We ran PBEsol ΔSCF on r²SCAN+rVV10 geometries on an I atom (bonded to Hf of the surface; accepting an H bond from O) of reacted HI (split into I (on Hf) and H (on O)) on pristine (-111) facet of m-HfO2 (coverage = 0.76/nm2) (remark: not checked against measurements; other products may be lower) and found that its I 3d5/2 core-level shift (CLS) from the line of I bound to H in gas-phase HI is -3.33 eV. When a neutral Te atom on Si's site in clean Si(001)-2×1 with a lateral cell of four dimers (in-plane supercell area 1.18 nm²) is calculated with r²SCAN+rVV10 (remark: this method missed its lab check), the ΔE(9→2), negative when favorable is -1.46 eV, the segregation energy from the ninth to the third atomic layer (between the dimer rows), negative if favourable is -0.69 eV, the energy change on moving the atom from the ninth to the fourth layer, between dimer rows is -0.57 eV and the energy of the atom in the sixth layer relative to the ninth layer is -0.28 eV. We ran r²SCAN+rVV10 on the reaction O-H* + GeCl4 + H2O → O-GeCl3* + HCl + H2O (first ligand exchange) on α-cristobalite SiO2(101) surface with 4.9 single silanol groups/nm² (A_cell = 1.63 nm²) (remark: not checked against measurements) and found that its co-adsorption energy of both molecules before reaction, negative if bound is -1.27 eV, its net energy change from isolated reactants to isolated products is 0.10 eV, its reaction energy from separated reactants to separated products at the most favorable site found is 0.00 eV, its reaction energy from isolated reactants to adsorbed products (before desorption) is -0.71 eV and its desorption energy of both gaseous products is 0.81 eV. When gaseous SbCl2(OSiMe3) (name: dichloro(trimethylsiloxo)antimony) is calculated with binary-encounter-Bethe (BEB) theory on Hartree-Fock orbitals with an ωB97M-V threshold (remark: not checked against measurements), the electron-impact ionization rate constant (Maxwellian EEDF, T_e = 2 eV) is 4.3e-16 m³/s, the electron-impact ionization rate constant (Maxwellian EEDF, T_e = 3 eV) is 3.9e-15 m³/s, the electron-impact ionization rate constant (Maxwellian EEDF, T_e = 5 eV) is 2.8e-14 m³/s and the electron-impact ionization rate constant (Maxwellian EEDF, T_e = 10 eV) is 1.6e-13 m³/s. When an N dangling bond (backed by three Ga) (charge 0; spin moment 1 μB; 1.2 Å into the GaN from the interface at the N face (000-1) of GaN; nearest its centre are N at 0.0 Å, Ga at 1.9 Å and Ga at 2.0 Å) in a stack of HfO2 on GaN(0001) is calculated with PBEsol on HSE06 geometries (remark: atoms' shifts narrowly missed their lab check; one small model of the interface), the defect-induced initial-state Ga 2p core-level shift for one atom 3.0 Å from the defect center is 0.01 eV, the defect-induced initial-state Hf 4f core-level shift for one atom 3.1 Å from the defect center is -0.06 eV, the defect-induced initial-state N 1s core-level shift for one atom 3.1 Å from the defect center is -0.02 eV, the defect-induced initial-state N 1s binding-energy shift averaged over 5 atoms 3.2 Å from the defect center is -0.03 eV and the defect-induced initial-state O 1s binding-energy shift averaged over 2 atoms 3.2 Å from the defect center is -0.07 eV. We ran RPBE//r²SCAN+rVV10 on the etch step F2(g) → 2 F (together on a further Si), with the surface's Si-Si and Si-H parted, and Si-H formed (the first reaction of F2 near the Si-Si dimer bond of (*Si)2(*SiH)SiF) on Si(100) 2×1 with both atoms of every dimer bearing one H (1.18 nm² slab cell) (remark: r2SCAN+rVV10 missed its lab check on barriers; another bond may react more easily; other bonds change too; the saddle may be that of another motion) and found that its reverse reaction barrier is 6.66 eV. We ran DFT (r2SCAN) on a Zn atom (bonded to 4 O; 3.06 Å from the defect) at an O vacancy holding one H (charge +1; as H on metal; the missing O was bonded to 2 In and 1 Ga; nearest metals Ga at 1.7 Å, In at 2.2 Å, In at 2.3 Å, Ga at 3.0 Å and Zn at 3.1 Å) in low-density a-InGaZnO4 model with ρ = 4.75 g·cm⁻³ (remark: such values missed their lab check; a learned potential made the glass) and found that its ⁶⁷Zn C_Q is 26.5 MHz and its quadrupole asymmetry parameter η is 0.50. When ZnS (wurtzite), Ca content 4.17% of cation sites (cell and ions relaxed to zero stress, single Zn46Ca2S48 SQS cell) is calculated with DFT (LDA) (remark: not checked against measurements), the square of the thickness-mode electromechanical coupling factor k_t is 0.9 %. When Al atom migration along the coincidence-matched Rh(111)/TiN(111) heterointerface with Ti-terminated TiN (commensurate 16:13 interface supercell, rotated 13.9°, TiN strained -0.4%/-0.4%) is calculated with RPBE (remark: the same calculation in r2SCAN missed its lab check; an idealized interface; metastable, as the host can rebuild around the defect), the energy of the Al_Rh–V_Rh pair relative to the most stable Al state there is 1.32 eV. When polar orthorhombic (Pca21) ZrO2 with Be on 3.12% of the cation sites and compensating vacancies on 1.56% of the O sites (clamped to the polar phase's (001) plane at +2% biaxial strain, in its own lowest orientation, one quasi-random Zr31BeO63 cell) is calculated with DFT (LDA) (remark: not checked against measurements), the shortest lattice parameter of the pseudocubic cell is 4.957 angstrom, the middle pseudocubic lattice parameter is 5.135 angstrom and the largest of the three pseudocubic cell lengths is 5.312 angstrom. We ran hybrid DFT (HSE06) on interstitial hydrogen paired with substitutional zinc on the aluminum site (H_i–Zn_Al) in AlN (spin-polarized, total moment 1 μB at charge state +1 and 0 μB at charge state 0) (remark: such barriers missed their lab check, and real ones can be far lower) and found that its classical barrier for hole capture at charge state 0 (configuration-coordinate diagram) is 0.09 eV. When the removal of one surface atom as Ag(g) on O-covered Ag(111) at a coverage of 10.4 O atoms/nm², starting from the clean surface (0.86 nm² slab cell) is calculated with r²SCAN+rVV10 (remark: not checked against measurements; a rebuilt layer, which a real surface needn't reach; an upper bound), the ΔE_removal at the most favorable site found, with any ligands drawn from the surface is 3.47 eV. We ran HSE06 on r²SCAN geometries on an O atom (bonded to 1 In and 2 Zn; 2.68 Å from the defect) at an O vacancy (charge +2; the missing O was bonded to 4 In; nearest metals In at 1.7 Å, In at 2.5 Å, In at 2.7 Å, In at 2.7 Å and Zn at 3.5 Å) in amorphous In-Zn-O with In:Zn = 1:1 (remark: such values missed their lab check; a learned potential made the glass; the structure isn't a minimum in HSE06) and found that its ¹⁷O quadrupolar coupling constant C_Q is 2.04 MHz. We ran LAK on r²SCAN geometries on ZnO (P63mc) with Be on 1.39% of the Zn sites (5.9×10²⁰ cm⁻³) (periodic array of neutral dopants, at the undoped r2SCAN lattice, no spin-orbit coupling) (remark: not checked against measurements) and found that its host-band free-carrier density normalised to the dopant density is 0.00. We ran PBEsol ΔSCF on r²SCAN+rVV10 geometries on an O atom (bonded to C and Sn) of intact adsorbed Sn(OMe)4 on pristine Cu(111) (coverage = 1.14/nm2) (remark: not checked against measurements; partly dissociated, with a bond stretched by over 18%; a charge-transfer final state, so the main line may lie higher) and found that its core-level O 1s binding-energy shift (relative to O bonded to C and Sn in gaseous Sn(OMe)4, after adding the adsorbate-free surface's work function) is -1.71 eV. When anionic HF2⁻ cleavage of the Si–O bond in Si(CH3)2–O of the cyclic organosilicate low-k model Si(CH3)2O(SiH2O)3, aqueous (1 M etchant, 3 more waters treated explicitly, associative channel) is calculated with LC-ωPBE-D3(BJ)/SMD//B3LYP-D4 (remark: this method missed its lab check; the change with temperature is unreliable), the lg(k/s⁻¹) per bond from Eyring theory at 80 °C and c(etchant) = 1 mol/L is -0.5.